Computed values

Pd2Ag5 (P-1), neutral Ag vacancy (next to 6 Ag and 6 Pd), 28-atom cell, Ag-rich by HSE06 (remark: doubtful: it includes the strain energy of another functional's geometry) => formation energy 1.21 eV
LaIr2Zn2B (P4/mmm), neutral Zn-on-B antisite, 24-atom cell, from the pure elements by vdW-DF-cx (remark: doubtful: it includes the strain energy of another functional's geometry) => formation energy 2.33 eV
YbCu2 (P63/mmc), neutral Cu-on-Yb antisite, 36-atom cell, Yb-rich by HSE06 (remark: doubtful: it includes the strain energy of another functional's geometry) => formation energy -0.13 eV
KPbIrH6 (P3m1), neutral K vacancy, 72-atom cell, from the pure elements by r2SCAN => formation energy 3.09 eV
InTi3S6 (R-3), Ti(i)^{×}, 40-site supercell, all Δμ = 0 relative to the elemental phases by HSE06 (remark: doubtful: it includes the strain energy of another functional's geometry) => formation energy -0.59 eV
NiSc7I12 (R-3), I(i)^{×}, 40-site supercell, all Δμ = 0 relative to the elemental phases by PBEsol => formation energy 0.55 eV
Sn2Ti2ZrS10 (P3m1), Zr(Ti)^{×} (site 2 of 2), 45-site supercell, all Δμ = 0 relative to the elemental phases by rVV10 => formation energy -0.99 eV
AuPt3Sr2Si4 (P-4m2), Vac(Si)^{×} (site 2 of 3), 40-site supercell, all Δμ = 0 relative to the elemental phases by r2SCAN => formation energy 1.34 eV
AlPt6Sc (P4/mmm), B(i)^{×}, 32-site supercell, all Δμ = 0 relative to the elemental phases by r2SCAN => formation energy -0.22 eV
Al6As5Sb (C222), Vac(As)^{×} (site 2 of 3), 24-site supercell, all Δμ = 0 relative to the elemental phases by r2SCAN => formation energy 4.27 eV
BiSnSe (P3m1), B(i)^{×}, 24-site supercell, all Δμ = 0 relative to the elemental phases by MACE-MPA-0 (machine-learned potential) (remark: doubtful: it includes the strain energy of another functional's geometry) => formation energy 2.23 eV
InLaSr2Te4 (P2/m), Vac(In)^{×}, 32-site supercell, all Δμ = 0 relative to the elemental phases by PBEsol => formation energy 0.54 eV
Al2Pt3Sc (P6_3/mmc), Vac(Sc)^{×}, 48-site supercell, all Δμ = 0 relative to the elemental phases by PBEsol (remark: doubtful) => formation energy 4.37 eV
Hg2Cd4Se5Te (P3m1), H(i)^{×}, 48-site supercell, all Δμ = 0 relative to the elemental phases by HSE06 (remark: doubtful: it includes the strain energy of another functional's geometry) => formation energy 1.54 eV
CdMgSeTe (Cc), Xe(i)^{×}, 32-site supercell, all Δμ = 0 relative to the elemental phases by HSE06 => formation energy 3.45 eV
Al2PtSr (R-3m), B(i)^{×}, 32-site supercell, all Δμ = 0 relative to the elemental phases by HSE06 (remark: doubtful: it includes the strain energy of another functional's geometry) => formation energy 0.55 eV
HfNbMnCo (F-43m), neutral O interstitial, 32-atom cell, from the pure elements by PBEsol => formation energy -3.25 eV
MgRhCo2C (P4/mmm), neutral Mg-on-Rh antisite, 30-atom cell, from the pure elements by LDA (remark: doubtful: it includes the strain energy of another functional's geometry) => formation energy 0.74 eV
Ge9C (Cm), neutral Ge vacancy (site 4 of 5), 30-atom cell, Ge-rich by LDA (remark: doubtful: it includes the strain energy of another functional's geometry) => formation energy 2.27 eV
AlInTiHf (P4mm), Ti(Hf)^{×}, 32-site supercell, all Δμ = 0 relative to the elemental phases by HSE06 (remark: doubtful: it includes the strain energy of another functional's geometry) => formation energy -0.13 eV
PdMnP (P-62m), Vac(Mn)^{×}, 27-site supercell, all Δμ = 0 relative to the elemental phases by SevenNet-l3i5 (machine-learned potential) => formation energy 0.04 eV
Ti4SiC2Sb (P-6m2), Si(C)^{×}, 32-site supercell, all Δμ = 0 relative to the elemental phases by HSE06 (remark: doubtful: it includes the strain energy of another functional's geometry) => formation energy 3.10 eV
Sn2MgO5 (Cmc2_1), Vac(Sn)^{×} (site 2 of 2), 32-site supercell, all Δμ = 0 relative to the elemental phases by PBEsol (remark: doubtful: the cell isn't fully relaxed) => formation energy 7.89 eV
Al6Cu2CoIr (P3m1), Vac(Co)^{×}, 40-site supercell, all Δμ = 0 relative to the elemental phases by HSE06 (remark: doubtful: it includes the strain energy of another functional's geometry) => formation energy 1.34 eV